1. NiRhNbO6 [P42nm]: r2SCAN+U ratio of bulk to shear moduli (K/G) 2.27, longitudinal sound velocity v_L 7.22 km s⁻¹, transverse acoustic velocity 3.81 km s⁻¹, mean acoustic wave velocity 4.25 km s⁻¹, Debye temperature θ_D 573 K, minimum lattice contribution to the thermal conductivity 1.7 W/m·K
2. Cd3BeS4 [I-42m, #121]: r²SCAN hole effective mass in the ab plane 0.89 mₑ, effective hole mass along the crystallographic c axis 0.83 mₑ
3. Rb3PaPu3Se8 [R-3m]: HSE computed bandgap 1.90 eV
4. Sc6C2O2N [C2/m]: r²SCAN average atomic basin volume of scandium from Bader analysis 10.4 Å^3, average atomic basin volume of carbon from Bader analysis 16.6 Å^3, average atomic basin volume of oxygen from Bader analysis 13.4 Å^3, average atomic basin volume of nitrogen from Bader analysis 14.5 Å^3
5. KCuF6 [C2/m, #12]: r2SCAN shifted to the HSE06 gap refractive index for 589 nm light polarised at an angle of 15° to the a-axis 2.17, RI at 589 nm (along b) 2.19, refractive index n for 589 nm light polarised at 49° to the c axis 2.35
6. CaLaMnMoO6 [Pc, #7]: r2SCAN+U electron mass parallel to the b-axis 6.4 mₑ, electron effective mass at 15° from the c axis 9.7 mₑ, m_e* at 15° from the (100) plane normal 35 mₑ
7. Ca7Y [Fm-3m]: r²SCAN average partial charge on calcium by Bader partitioning 0.64 e, average partial charge on yttrium by Bader partitioning -4.49 e
8. CaThB8 [Cmmm, #65]: r²SCAN size of the Th NMR quadrupolar coupling C_Q 1452 MHz, highest Th NQR frequency 426 MHz